DFT (PBEsol) gives the band of the torsion of OH bonded to Si (one mode per cell) at the reacting site after the step O-H* + SiPh(OMe)3 → O-SiPh(OMe)2* + MeOH on (101) surface of α-cristobalite SiO₂ with 4.9 Q³ silanols/nm² (1.6 nm² cell) (remark: not checked against measurements; another conformer than in r2SCAN+rVV10; the product may have lower forms) an absolute IR intensity A per cell (E-field perpendicular to the surface) of 2.4 km/mol.